MoSn<sub>3</sub>Hg<sub>4</sub>Ag<sub>8</sub>Se<sub>16</sub> (space group Cm, no. 8) / r²SCAN+rVV10 (remark: the magnetic order is undecided) / maximum local moment m<sub>max</sub>: 1.19 μB / volume magnetization μ<sub>0M</sub>: 0.03 T / energy of the lowest non-ferromagnetic order relative to the ferromagnetic state: 0.0 meV per magnetic atom
Zr5CuIn3 (space group P-62m), no spin / r²SCAN / calculated band gap: 0.00 eV
CdZnTe<sub>2</sub> (cadmium zinc telluride) (space group I-42d, no. 122) / r²SCANh / calculated minimum direct energy gap: 1.94 eV / theoretical density: 5.68 g/cm^3 / ΔE vs. competing phases: 5 meV per atom
CuP<sub>2</sub> (copper diphosphide) (space group P2<sub>1</sub>/c, no. 14), (11-2)-oriented surface / r²SCAN+rVV10 / E<sub>surf</sub>: 0.95 J/m2